N_O defect near the interface between amorphous HfO2 and the amorphous In3GaZn2O8 beneath it, layer: amorphous In3GaZn2O8, distance from interface 1: 6.4 Å, bonded atoms: 1 Ga + 2 In + 1 Zn | DFT-r2SCAN (remark: one site in one model; a metastable level in HSE06; the glass itself may hold the carrier; the same calculation in HSE06 missed its lab check) | (0/-1) charge transition level above the VBM of amorphous In3GaZn2O8 0.92 eV
Zn_Al defect near the interface between amorphous Al2O3 and the amorphous In3GaZn2O8 beneath it, at a depth of 0.3 Å in amorphous Al2O3 from interface 1, 4-fold coordinated by O | HISS (remark: one site in one model; the same calculation in HSE06 missed its lab check) | (0/-1) charge transition level above the VBM of amorphous In3GaZn2O8 1.44 eV